4H-SiC (P63mc) with a substitutional Se concentration of 1.3×10²¹/cm³ (2.78% of Si lattice sites), periodic array of neutral dopants, site beside 4 C (quasi-cubic), at the undoped r2SCAN lattice, lowest competing form, moved to the site beside 4 C (hexagonal), site symmetry 3m | r2SCAN (remark: not checked against measurements) | total energy relative to the favored structure with 3m site symmetry 0.20 eV | mean nearest-neighbour distance of selenium 2.106 Å | length of the shortest bond to selenium 2.057 Å | largest first-shell Se–neighbor separation 2.251 Å | shift of Se away from its nominal lattice site 0.03 Å
2H-MoSe<sub>2</sub>:Cl (P63/mmc, [Cl] = 6.7×10²⁰ cm⁻³, 2.08% of Se sites), bulk layered crystal, periodic array of neutral dopants, at the undoped r2SCAN+rVV10 lattice, a competing form, site symmetry m | r2SCAN+rVV10 (remark: not checked against measurements) | total energy relative to the favored structure with 3m site symmetry -0.02 eV | mean nearest-neighbour distance of chlorine 2.566 Å | length of the shortest bond to chlorine 2.498 Å | largest first-shell Cl–neighbor separation 2.701 Å | shift of Cl away from its nominal lattice site 0.09 Å | magnetic moment per impurity atom 0.98 μB